Simulation summary

compound	symmetry	case	theory	result
PbSnTe₂	R3̄m	-	PET-OMAD-S (machine-learned potential)	shear modulus (Hill average) 21.98 GPa; Young's modulus (Hill average) 55.69 GPa; elastic constant C11 69.37 GPa; elastic constant C12 17.91 GPa; elastic constant C13 33.02 GPa; elastic constant C33 52.21 GPa
TiSiC2	R3m	-1% uniaxial strain along [1-100]	PBEsol	shear modulus (Hill average) 61.19 GPa; Young's modulus (Hill average) 166.1 GPa; energy relative to the unstrained cell 1.123 meV/atom; uniaxial stress, positive in tension -2.961 GPa; Poisson's ratio (Hill average) 0.357
AlBN2	P-4m2	-	PBEsol	shear modulus (Hill average) 178.3 GPa; Young's modulus (Hill average) 437.6 GPa; elastic constant C11 562.3 GPa; elastic constant C12 42.94 GPa; elastic constant C13 172.2 GPa
InAlN2	R-3m	+1.12% shear strain between [1-100] and [0001]	PBEsol	shear modulus (Hill average) 134.6 GPa; Young's modulus (Hill average) 334.1 GPa; energy relative to the unstrained cell 0.492 meV/atom; shear stress 1.357 GPa; Poisson's ratio (Hill average) 0.241
B₂NP	P4̄m2	under uniaxial strain of -1% in the [001] direction	PBEsol	shear modulus (Hill average) 216.3 GPa; Young's modulus (Hill average) 497.4 GPa; elastic constant C11 516.8 GPa; elastic constant C12 43.20 GPa; elastic constant C13 127.7 GPa
Ru₄TiAl₃	Im3̄m	-	MACE-MPA-0 (machine-learned potential)	shear modulus (Hill average) 114.3 GPa; Young's modulus (Hill average) 285.3 GPa; highest zone-centre vibration of the computed cell 312.2 cm⁻¹; energy of mixing from RuAl and RuTi in the Pm-3m structure -17.26 meV/atom; Poisson's ratio (Hill average) 0.248; longitudinal speed of sound in a polycrystal 6.553 km/s
cristobalite-type BAsO₄	-	+1.5% isotropic strain within the (001) plane	PBEsol	shear modulus (Hill average) 40.56 GPa; Young's modulus (Hill average) 95.66 GPa; elastic constant C11 113.8 GPa; elastic constant C12 -14.45 GPa; elastic constant C13 40.73 GPa
In₄As₃N	P4̄3m	-	PET-OMAD-S (machine-learned potential)	shear modulus (Hill average) 29.31 GPa; Young's modulus (Hill average) 76.72 GPa; highest zone-centre vibration of the computed cell 415.2 cm⁻¹; energy of mixing from InAs and InN in the F-43m structure 109.3 meV/atom; Poisson's ratio (Hill average) 0.309; Vickers hardness (empirical estimate) 4.425 GPa
NbRu₂Al	Fm3̄m	under 3 GPa	PET-OMAD-S (machine-learned potential)	shear modulus (Hill average) 130.2 GPa; Young's modulus (Hill average) 331.4 GPa; elastic constant C11 419.7 GPa; elastic constant C12 154.4 GPa; elastic constant C44 128.6 GPa; Poisson's ratio (Hill average) 0.273
Li3Sb	Fm-3m	at 1.5 GPa	PBEsol	shear modulus (Hill average) 31.12 GPa; Young's modulus (Hill average) 73.96 GPa; elastic constant C11 56.51 GPa; elastic constant C12 31.09 GPa; elastic constant C44 55.78 GPa
SnCu₂Sb	P6̄m2	-	PET-OMat-S (machine-learned potential)	shear modulus (Hill average) 25.57 GPa; Young's modulus (Hill average) 68.84 GPa; elastic constant C11 101.7 GPa; elastic constant C12 63.83 GPa; elastic constant C13 56.42 GPa; elastic constant C33 113.8 GPa
TaNbMo2	P2/m	-	MACE-MPA-0 (machine-learned potential)	shear modulus (Hill average) 78.33 GPa; Young's modulus (Hill average) 213.0 GPa; Poisson's ratio (Hill average) 0.359; longitudinal speed of sound in a polycrystal 5.570 km/s; transverse speed of sound in a polycrystal 2.609 km/s; elastic Debye temperature 341.4 K
calcite-type AlBO₃	-	-	PBEsol	shear modulus (Hill average) 143.2 GPa; Young's modulus (Hill average) 352.1 GPa; elastic constant C11 506.7 GPa; elastic constant C12 145.3 GPa; elastic constant C13 93.95 GPa
Sc₄BiSb₃	Pm3̄m	-	PBEsol	shear modulus (Hill average) 35.50 GPa; Young's modulus (Hill average) 91.06 GPa; highest zone-centre vibration of the computed cell 217.6 cm⁻¹; energy of mixing from ScSb and ScBi in the Fm-3m structure 3.872 meV/atom; Poisson's ratio (Hill average) 0.283; longitudinal speed of sound in a polycrystal 4.320 km/s
TiTaNb2C4	P4/mmm	-	MACE-MPA-0 (machine-learned potential)	shear modulus (Hill average) 203.3 GPa; Young's modulus (Hill average) 505.1 GPa; elastic constant C11 677.7 GPa; elastic constant C12 156.5 GPa; elastic constant C13 150.7 GPa; elastic constant C33 665.8 GPa
K₄H₃Br	Pm3̄m	-	PBEsol	shear modulus (Hill average) 9.59 GPa; Young's modulus (Hill average) 23.73 GPa; highest zone-centre vibration of the computed cell 492.1 cm⁻¹; energy of mixing from KBr and KH in the Fm-3m structure 67.02 meV/atom; Poisson's ratio (Hill average) 0.237; longitudinal speed of sound in a polycrystal 3.949 km/s
half-Heusler TiNiSi	-	-	PET-OMat-S (machine-learned potential)	shear modulus (Hill average) 90.33 GPa; Young's modulus (Hill average) 222.8 GPa; elastic constant C11 256.9 GPa; elastic constant C12 80.48 GPa; elastic constant C44 91.76 GPa; Poisson's ratio (Hill average) 0.233
NaLi₅S₃	Imm2	-	PET-OMat-S (machine-learned potential)	shear modulus (Hill average) 18.14 GPa; Young's modulus (Hill average) 46.61 GPa; highest zone-centre vibration of the computed cell 437.3 cm⁻¹; energy of mixing from Li2S and Na2S in the Fm-3m structure 35.01 meV/atom; Poisson's ratio (Hill average) 0.285; longitudinal speed of sound in a polycrystal 5.999 km/s
NbZn₂	Fd3̄m	-	PET-MAD-S 1.6 (machine-learned potential)	shear modulus (Hill average) 73.79 GPa; Young's modulus (Hill average) 188.1 GPa; elastic constant C11 277.0 GPa; elastic constant C12 70.12 GPa; elastic constant C44 58.71 GPa; Poisson's ratio (Hill average) 0.275
La₂PTe	P4/mmm	-	PBEsol	shear modulus (Hill average) 38.06 GPa; Young's modulus (Hill average) 96.91 GPa; highest zone-centre vibration of the computed cell 201.1 cm⁻¹; energy of mixing from LaTe and LaP in the Fm-3m structure 42.70 meV/atom; Poisson's ratio (Hill average) 0.273; longitudinal speed of sound in a polycrystal 4.470 km/s
AuAgIn	F4̄3m	-	PET-OMat-S (machine-learned potential)	shear modulus (Hill average) 0.59 GPa; Young's modulus (Hill average) 1.77 GPa; elastic constant C11 62.00 GPa; elastic constant C12 61.68 GPa; elastic constant C44 1.29 GPa; Poisson's ratio (Hill average) 0.495
GaAl₂BN₄	I4̄2m	-	PET-MAD-S 1.6+D3(BJ) (machine-learned potential)	shear modulus (Hill average) 151.6 GPa; Young's modulus (Hill average) 372.2 GPa; elastic constant C11 355.6 GPa; elastic constant C12 159.7 GPa; elastic constant C13 167.3 GPa; elastic constant C33 350.2 GPa
Cd2STe	R3m	-	PET-OMAD-S (machine-learned potential)	shear modulus (Hill average) 13.21 GPa; Young's modulus (Hill average) 36.24 GPa; elastic constant C11 70.86 GPa; elastic constant C12 36.19 GPa; elastic constant C13 32.46 GPa; elastic constant C33 79.86 GPa
MgZn2Se3	I-4m2	-	PET-OMAD-S (machine-learned potential)	shear modulus (Hill average) 21.65 GPa; Young's modulus (Hill average) 57.53 GPa; elastic constant C11 92.29 GPa; elastic constant C12 27.90 GPa; elastic constant C13 46.81 GPa; elastic constant C33 76.19 GPa